DFT results

Within DFT-HSE06, SrRhGa (P4/nmm) (-0.75% biaxial strain in the (001) plane) is found to have a theoretical band gap of 0.00 eV. Hf₂ZrWN₄ (#25) was studied in DFT-r2SCAN, where its theoretical band gap equals 0.00 eV.